r2SCAN+rVV10 predicts that ScTaO3S in #2 has an enthalpy of formation of -2.98 eV/atom.